Computed values

When gaseous YCp2F is calculated with PBE0-D3(BJ), the shortest Y-C distance, centre to ligand is 2.626 Å, the longest Y–C distance from central atom to ligand is 2.647 Å, the Y-F bond distance, center to ligand is 2.009 Å, the intrinsic atomic orbital charge on the central Y is 1.41 e and the QTAIM atomic charge q(Y) at the central atom is 2.07 e.
When gaseous YCp3(PH3) is calculated with PBE0-D3(BJ), the shortest Y-C distance, centre to ligand is 2.673 Å, the longest Y–C distance from central atom to ligand is 2.728 Å, the Y-P bond distance, center to ligand is 2.865 Å, the intrinsic atomic orbital charge on the central Y is 1.06 e and the QTAIM atomic charge q(Y) at the central atom is 1.91 e.
We ran PBE0-D3(BJ) on gaseous YCp2Ph and found that its shortest Y-C distance, centre to ligand is 2.326 Å, its longest Y–C distance from central atom to ligand is 2.634 Å, its intrinsic atomic orbital charge on the central Y is 1.21 e and its QTAIM atomic charge q(Y) at the central atom is 1.95 e.
When gaseous YCp2(OiPr) is calculated with PBE0-D3(BJ), the shortest Y-C distance, centre to ligand is 2.635 Å, the longest Y–C distance from central atom to ligand is 2.659 Å, the Y-O bond distance, center to ligand is 2.014 Å, the intrinsic atomic orbital charge on the central Y is 1.30 e and the QTAIM atomic charge q(Y) at the central atom is 2.04 e.
We ran PBE0-D3(BJ) on gaseous YCp3(NMe3) and found that its shortest Y-C distance, centre to ligand is 2.691 Å, its longest Y–C distance from central atom to ligand is 2.747 Å, its Y-N bond distance, center to ligand is 2.731 Å, its intrinsic atomic orbital charge on the central Y is 1.20 e and its QTAIM atomic charge q(Y) at the central atom is 1.97 e.
When gaseous Y(vinyl)Cl2⁺ (doublet, rearranged, cation of: dichloro(vinyl)yttrium) is calculated with ωB97X-D3(BJ), the distance between the closest pair of yttrium and carbon atoms is 2.556 Å and the distance between the closest pair of yttrium and chlorine atoms is 2.374 Å.
When gaseous YCp2I is calculated with PBE0-D3(BJ), the shortest Y-C distance, centre to ligand is 2.601 Å, the longest Y–C distance from central atom to ligand is 2.613 Å, the Y-I bond distance, center to ligand is 2.894 Å, the intrinsic atomic orbital charge on the central Y is 1.17 e and the QTAIM atomic charge q(Y) at the central atom is 1.94 e.